Computed values

- ZnInGaO4 in R3m, Ba on In's site, ordered model, charge -1: PBEsol (remark: its small supercell probably lowers the symmetry) Ba-O bond length (3 nearest O atoms) 2.47 Å, Ba–O stretching force constant for the 3 nearest O neighbors 4.7 eV/Å², 4th shortest Ba–O interatomic distance 2.58 Å, Ba–O stretching force constant for the 4th nearest O atom 2.7 eV/Å², Ba–O distance (5th to 6th nearest O atoms) 2.59 Å, Ba–O stretching force constant for the 5th to 6th nearest O atoms 2.5 eV/Å²